monoclinic HfO₂, La_{Hf}-Nb_{Hf}, q = -1, S = 1/2, approximately C1 symmetry | DFT-HSE06 | net spin on all the Hf atoms 0.04 electrons | net spin on all the La atoms 0.00 electrons | net spin on all the Nb atoms 0.76 electrons | net spin on all the O atoms 0.20 electrons
reaction HI* → H* + I* on Ru(0001) precovered with 1.3 dmpd per nm², 1.59 nm² cell, dmpd: 2,4-dimethylpentadienyl | RPBE//rev-vdW-DF2 (remark: the saddle is mainly another motion than the bond's breaking) | reverse activation barrier from the separately adsorbed products 2.41 eV
alpha-Al₂O₃, Ptᵢ, charge +1, spin 1/2, about C1 symmetry, nucleus: O with 4 Al at 1.91 to 2.06 Å and 1 Pt at 2.23 Å, 2.23 Å from the atom with the most spin | DFT-HSE06 | isotropic ¹⁷O hyperfine coupling a -65.2 MHz | axial ¹⁷O hyperfine coupling b (A∥ = a + 2b) -14.1 MHz | quadrupole coupling eQVzz/h of ¹⁷O 2.36 MHz | field-gradient asymmetry η 0.79 | net spin on the atom (in its Voronoi cell) 0.085 electrons | net s spin on the atom (in its PAW sphere) 0.008 electrons
polar orthorhombic HfO₂ (space group 29) with cation-site In at 6.25% and compensating O vacancies on 1.56% of the O sublattice, (111)-oriented film at 0% epitaxial strain, biaxial, one Hf₃₀In₂O₆₃ special quasirandom structure, uniform switching through the Pbcm phase, oxygen ions passing through the cation planes | r2SCAN+rVV10 | mean travel of the anions relative to the cations 0.706 Å | effective charge of an anion over its travel -2.04 e
Ti substituting for Al at the Σ9 (221)[1-10] symmetric tilt grain boundary in CsCl-type RuAl, 1.25 solute atoms per nm² | PBEsol + Landauer transport (remark: the same calculation in r2SCAN missed its lab check on pure metals' clean boundaries; the solute hardly binds there; the solute's site lies off the boundary plane; may not be converged) | specific resistance added to the clean boundary's 0.088 fΩ m² | specific resistance 0.907 fΩ m² | mean electron reflection probability 55.5 % | Landauer conductance per area 0.6124 ×10¹⁵ S/m²
amorphous In-Ga-Zn oxide (In:Ga:Zn = 1:4:1), O atom (bonded to 2 Ga and 1 Zn; 3.20 Å from the defect) at an O vacancy holding one H (charge -1; as H on metal; the missing O was bonded to 1 In, 1 Ga and 1 Zn; nearest metals Ga at 1.7 Å, In at 2.0 Å, Zn at 2.2 Å, Ga at 3.2 Å and Ga at 3.7 Å) | DFT-r2SCAN (remark: not checked against measurements; a learned potential made the glass; metals trap two of the electrons, and in HSE06 such forms are almost never as stable as charge +1; without the cell's charged background, about 0.2 eV higher per unit of positive charge; with the core hole its sign may differ) | initial-state O 1s binding-energy shift (relative to its element's mean in the defect-free film) -0.12 eV | initial-state O 1s binding-energy shift (relative to the same atom without the defect) 0.18 eV
(101) surface of α-cristobalite SiO₂ with 4.9 Q³ silanols/nm², band of the rock of CH3 bonded to C (mixed with the C-C stretch of CH3 bonded to C; rock of CH2 bonded to C and N; the 2nd highest in wavenumber of 7 such; 6 modes per cell) at the reacting site after the step O-H* + Hf(NEt2)4 → O-Hf(NEt2)3* + HNEt2, A_cell = 1.6 nm² | rev-vdW-DF2 (remark: such values missed their lab check in r2SCAN+rVV10; the product may have lower forms) | harmonic wavenumber (intensity-weighted mean) 1060 cm-1
gaseous Nb(SH)5, name: pentakis(sulfanyl)niobium | G0W0@ωB97X-D3(BJ)//ωB97X-D3(BJ) (remark: not checked against measurements) | binding energy of occupied level 1 (counted from the highest, with levels of like energy grouped) 9.2 eV | binding energy of occupied level 2 (counted from the highest, with levels of like energy grouped) 9.8 eV | binding energy of occupied level 3 (counted from the highest, with levels of like energy grouped) 10.1 eV | binding energy of occupied level 4 (counted from the highest, with levels of like energy grouped) 10.2 eV | binding energy of occupied level 5 (counted from the highest, with levels of like energy grouped) 10.9 eV | binding energy of occupied level 6 (counted from the highest, with levels of like energy grouped) 11.7 eV
zircon-type HfSiO₄, diffusion of interstitial K, path: the lowest for long-range travel along one line, charge +1 | DFT-HSE06 (remark: not checked against measurements) | migration barrier 0.03 eV | migration volume (positive if pressure raises the barrier) 0.7 Å³ | slope of the migration barrier with tensile biaxial strain in the (001) plane -19 meV/% | slope of the migration barrier with tensile strain under uniaxial stress along [100] (minimum over orientations) -11 meV/% | slope of the migration barrier with tensile strain under uniaxial stress along [100] (maximum over orientations) -7 meV/%
abstraction SiBr₄(g) + GeH₃(g) → SiBr₃(g) + GeH₃Br(g) | transition-state theory with Eckart tunneling on PW6B95-D3(BJ)//ωB97X-D3(BJ) | log10 of the rate constant in cm³ molecule⁻¹ s⁻¹ (100 °C, high-pressure limit) -16.9 | log10 of the rate constant in cm³ molecule⁻¹ s⁻¹ (200 °C, high-pressure limit) -16.1 | log10 of the rate constant in cm³ molecule⁻¹ s⁻¹ (300 °C, high-pressure limit) -15.6 | log10 of the rate constant in cm³ molecule⁻¹ s⁻¹ (400 °C, high-pressure limit) -15.2
pristine GaN (101̄0) facet, F atom (bonded to Mo; F-Mo 1.85 Å) of intact adsorbed MoF6, adsorbed at a surface density of 1.01 × 10¹⁴ per cm² | PBEsol ΔSCF on r2SCAN+rVV10 geometries (remark: not checked against measurements; less sure, as electrons probably drifted into a level that the hole pulls down) | core-level F 1s binding-energy shift (relative to F bonded to Mo in gaseous MoF6) -3.95 eV
amorphous In-Ga-Zn oxide (In:Ga:Zn = 3:1:1), O atom (bonded to 2 In and 1 Zn; 2.35 Å from the defect) at an O vacancy holding one H (charge -1; as H on metal; the missing O was bonded to 2 In and 2 Zn; nearest metals Zn at 1.7 Å, In at 2.2 Å, Zn at 2.3 Å, In at 2.6 Å and Zn at 3.7 Å) | LAK on r2SCAN geometries (remark: such values missed their lab check; a learned potential made the glass; it may ionize in a larger cell; metals trap two of the electrons, and in HSE06 such forms are almost never as stable as charge +1) | quadrupole coupling C_Q of ¹⁷O 4.96 MHz
the reaction NH3* → NH2* + H* on Ir(111) precovered with 2.9 PF3 per nm², 1.03 nm² cell | rev-vdW-DF2 (remark: this method missed its lab check on clean surfaces' barriers; any barrier to entering the layer is left out) | energy of the transition state relative to the gas-phase reactant 0.02 eV
atomic H on the ferromagnetic Co(0001) surface, the most weakly bound atom of an adsorbed layer of 14.7 H atoms/nm² (7 per cell), with the others left on the surface, most stable site | rev-vdW-DF2 | vibrational frequency of H in the fixed host (lowest of three modes) 912 cm⁻¹ | vibrational frequency of H in the fixed host (middle of three modes) 1000 cm⁻¹ | vibrational frequency of H in the fixed host (highest of three modes) 1205 cm⁻¹
gaseous FeCp(SiH3)(CO), name: carbonyl(cyclopentadienyl)(silyl)iron | binary-encounter-Bethe (BEB) theory on G0W0 levels//ωB97X-D3(BJ) (remark: not checked against measurements) | peak total electron-impact ionization cross section 22.8 Å² | electron energy at the peak of the ionization cross section 80 eV
•Ga≡N3 defect near the interface of SiO₂ on polar-face Al₀.₂₅Ga₀.₇₅N, 0.6 Å into the Al0.25Ga0.75N from interface 1, the metal face, (0001), of Al0.25Ga0.75N against SiO2, total charge 0, reaction: among the atoms of Ga• + HCl, a step that breaks Ga-Cl, Ga-H, Ga-O and Cl-H and forms Al-Cl and O-H | HISS (remark: one path at one site in one model; not checked against measurements) | reaction energy (final less initial state) -0.99 eV
AlN, Ga_{Al}-Nᵢ, charge -3, C1 but nearly Cs symmetry, local vibrational mode: the only one found about its light atoms, mainly a stretch of Al-N | RPBE at r2SCAN's lattice | harmonic wavenumber 946 cm-1
O/Ag(100) with 18.1 O atoms nm⁻² adsorbed on the originally clean surface, A = 1.33 nm² per surface cell | r2SCAN+rVV10 (remark: a rebuilt layer, which a real surface needn't reach; the slab may be too thin) | mean Bader charge before the modification (lifted surface Ag bonded to 2 O of the added atoms) -0.02 e | mean Bader charge after the modification (lifted surface Ag bonded to 2 O of the added atoms) 0.53 e | mean length of the intact back bonds to Ag before the modification (lifted surface Ag bonded to 2 O of the added atoms) 2.874 Å | mean length of the intact back bonds to Ag after the modification (lifted surface Ag bonded to 2 O of the added atoms) 3.069 Å
the second intermediate in the aqueous cleavage of the W-O bond of WO2(OH)-OWO2OH (a cluster model of WO3) by HF2⁻, 2 further explicit waters, etchant at 1 mol/L, a path on which the metal first binds the new group; at this point: with the bond whole and a new group other than water on the metal | ωB97M-V/SMD//B3LYP-D4 | W-O Wiberg bond order (bond to the leaving group) 0.79 | intrinsic atomic orbital charge on the central W 2.11 e | intrinsic atomic orbital charge on the leaving O -0.83 e
bare β-Ga2O3(010), ordered monolayer of the amine C8H19N (R-NH2 → RNH2*, R = octyl) | rev-vdW-DF2 (remark: this kind of calculation missed its lab check; at one density or more, includes a rearrangement of the surface) | packing density with the lowest energy per molecule (out of 1.46, 2.91 and 4.37) 1.46 molecules/nm²
Ge(111) with one H on each top Ge atom, etch step (*Ge)3Ge(CH3) + HF(g) → (*Ge)2GeF(CH3) + *GeH (HF breaking the Ge-Ge back bond), A = 1.25 nm² per surface cell | transition-state theory on HSE06-D3(BJ)//r2SCAN+rVV10 (remark: r2SCAN+rVV10 missed its lab check on barriers) | log10 of the rate of crossing the barrier in s⁻¹ (from the gas at 1 Torr, per free site, 25 °C) -31.5 | log10 of the rate of crossing the barrier in s⁻¹ (from the gas at 1 Torr, per free site, 250 °C) -16.8 | log10 of the rate of crossing the barrier in s⁻¹ (from the gas at 1 Torr, per free site, 600 °C) -8.9 | log10 of the rate constant of crossing the barrier in s⁻¹ (from the adsorbed state, 25 °C) -24.7
Mo(NH)(PF₃)* decomposition to MoN(PF₃)* + H* over Mo/N-terminated β-Mo₂N(001) | rev-vdW-DF2 | net Bader charge on the adsorbate in the transition state -1.24 e | zero-point correction to the forward barrier -0.19 eV
interstitial O atom near the interface of Al₂O₃ with GaN(0001), 3.8 Å into the amorphous Al2O3 from interface 1, the Ga face, (0001), of GaN against Al2O3, bonded to 2 Al + 1 Ga at charge 0, bonded to 2 Al + 1 Ga at charge -2 | TASK (remark: one site in one model; shallow levels aren't counted; includes a wider rearrangement of the stack; the defect moves or rebonds away from this site) | stable charge with the Fermi level at the VBM of GaN 0.00 e | stable charge with the Fermi level at the CBM of GaN -2 e
CH2CCH2 adsorbed on Hf/N-terminated HfN(100) | detailed balance with unit sticking on optB88-vdW//rev-vdW-DF2 (remark: the same calculation in rev-vdW-DF2 missed its lab check on binding energies) | log10 of the desorption rate constant in s⁻¹ (200 °C) -5.2 | log10 of the desorption rate constant in s⁻¹ (300 °C) -1.3 | log10 of the desorption rate constant in s⁻¹ (400 °C) 1.4